DFT results

According to HSE06 on r²SCAN geometries, an In atom (bonded to 5 O; to 6 O without the defect; 2.64 Å from the defect) at an O vacancy (charge 0; the missing O was bonded to 3 In; nearest metals In at 1.5 Å, In at 1.9 Å, In at 2.6 Å, In at 3.0 Å and In at 3.5 Å) in a-InGaZnO (In:Ga:Zn = 10:1:1) (remark: such values missed their lab check, which had only other elements; a learned potential made the glass) has a quadrupole coupling constant C_Q of ¹¹⁵In of 265 MHz. According to LAK on r²SCAN geometries, an In atom (bonded to 5 O at 2.00 to 2.20 Å) in amorphous In-Ga-Zn oxide (In:Ga:Zn = 3:2:1) (defect-free, quenched sample 1) (remark: such values missed their lab check, which had only other elements; a learned potential made the glass) has a quadrupole coupling constant C_Q of ¹¹⁵In of -147 MHz. At the LAK on r²SCAN geometries level, an In atom (with a share of the trapped electrons; neighbours O at 2.14, 2.16, 2.23 and 2.24 Å; nearest metal In at 2.90 Å; 1.81 Å from the defect) at an O vacancy (charge 0; the missing O was bonded to 2 In and 1 Ga; nearest metals In at 1.5 Å, In at 1.8 Å, Ga at 1.9 Å, Ga at 3.5 Å and In at 3.6 Å) in amorphous In-Ga-O with In:Ga = 2:1 (remark: such values missed their lab check, which had only other elements; a learned potential made the glass) shows a quadrupole coupling constant C_Q of ¹¹⁵In of 279 MHz and an electric-field-gradient (EFG) asymmetry η of 0.45. According to HSE06 on r²SCAN geometries, an In atom (bonded to 5 O at 2.07 to 2.49 Å) in low-density amorphous InGaZnO₄ (5.53 g/cm³) (pristine structure from quench run 7) (remark: such values missed their lab check, which had only other elements; a learned potential made the glass) has a quadrupole coupling constant C_Q of ¹¹⁵In of 158 MHz. At the HSE06 on r²SCAN geometries level, an In atom (bonded to 5 O; 2.72 Å from the defect) at interstitial H (charge -1; as a hydroxyl; nearest metals Ga at 2.4 Å, Zn at 2.6 Å, In at 2.7 Å, In at 2.7 Å and Zn at 3.0 Å) in a-InGaZnO (In:Ga:Zn = 1:3:6) (remark: such values missed their lab check, which had only other elements; a learned potential made the glass; metals trap two of the electrons, and in HSE06 such forms are almost never as stable as charge +1) shows a quadrupole coupling constant C_Q of ¹¹⁵In of 254 MHz. According to r²SCAN, an In atom (bonded to 5 O and 1 H; to 6 O without the defect; 2.03 Å from the defect) at interstitial H (charge -1; as H on metal; nearest metals Ga at 1.7 Å, In at 2.0 Å, In at 2.7 Å, Ga at 3.0 Å and In at 3.6 Å) in amorphous In-Ga oxide (In:Ga = 1:1) (remark: such values missed their lab check, which had only other elements; a learned potential made the glass; usually not the lowest form at this charge) has a quadrupole coupling constant C_Q of ¹¹⁵In of -263 MHz and an electric-field-gradient (EFG) asymmetry η of 0.64. According to LAK on r²SCAN geometries, an In atom (bonded to 5 O at 2.02 to 2.15 Å) in a-InGaZnO (In:Ga:Zn = 2:1:1) (pristine structure from quench run 7) (remark: such values missed their lab check, which had only other elements; a learned potential made the glass) has a quadrupole coupling constant C_Q of ¹¹⁵In of -50 MHz. At the HSE06 on r²SCAN geometries level, an In atom (neighbours O at 2.12, 2.15, 2.16, 2.21 and 2.31 Å; H at 1.88 Å; nearest metal In at 3.02 Å; 1.88 Å from the defect) at an O vacancy holding two H (charge 0; as two H on metals; the missing O was bonded to 3 In and 1 Zn; nearest metals In at 1.9 Å, In at 2.5 Å, In at 2.5 Å, Zn at 2.6 Å and In at 3.6 Å) in a-InGaZnO (In:Ga:Zn = 5:1:3) (remark: such values missed their lab check, which had only other elements; a learned potential made the glass) shows a quadrupole coupling constant C_Q of ¹¹⁵In of 188 MHz and an electric-field-gradient (EFG) asymmetry η of 0.34. According to r²SCAN with semicore states, an In atom (bonded to 5 O at 2.05 to 2.25 Å) in a-InGaZnO (In:Ga:Zn = 2:2:1) (pristine structure from quench run 8) (remark: such values missed their lab check, which had only other elements; a learned potential made the glass; the sign means little, as η is near 1) has a quadrupole coupling constant C_Q of ¹¹⁵In of 244 MHz. According to r²SCAN, an In atom (bonded to 5 O at 2.06 to 2.27 Å) in amorphous In-Ga-Zn oxide (In:Ga:Zn = 1:1:2) (defect-free, quenched sample 2) (remark: such values missed their lab check, which had only other elements; a learned potential made the glass) has a quadrupole coupling constant C_Q of ¹¹⁵In of -150 MHz and an electric-field-gradient (EFG) asymmetry η of 0.12. According to HSE06 on r²SCAN geometries, an In atom (bonded to 5 O; 2.90 Å from the defect) at interstitial H (charge +1; as a hydroxyl; nearest metals In at 2.5 Å, In at 2.7 Å, In at 2.7 Å, In at 2.9 Å and In at 3.0 Å) in amorphous In-Ga-O with In:Ga = 3:1 (remark: such values missed their lab check, which had only other elements; a learned potential made the glass; includes a lasting rearrangement of the glass) has a quadrupole coupling constant C_Q of ¹¹⁵In of 259 MHz. According to r²SCAN, an In atom (bonded to 6 O at 2.15 to 2.25 Å) in a-InGaZnO (In:Ga:Zn = 4:1:1) (pristine structure from quench run 4) (remark: such values missed their lab check, which had only other elements; a learned potential made the glass) has a quadrupole coupling constant C_Q of ¹¹⁵In of -143 MHz and an electric-field-gradient (EFG) asymmetry η of 0.32.